Calculated properties

Calculations on triclinic CuKP$_2$S$_6$ (P1, #1) with r2SCAN+rVV10 yield an enthalpy of formation of -0.56 eV per atom.
Calculations on orthorhombic OsW$_3$ScB$_5$ (Cmcm, #63) (no spin) with r²SCAN yield a bulk modulus of 313 GPa.
Calculations on monoclinic Fe$_2$Ni$_3$O$_6$ (C2/m, #12) with r²SCAN yield an enthalpy of formation of -1.35 eV per atom.
With r²SCAN, we obtain for alpha-plumbic oxide (Pbcn, #60) (no spin) an enthalpy of formation of -0.96 eV per atom. In the lab, PbO2 (α, Pbcn) shows a formation enthalpy of -265.8 kJ/mol (298 K).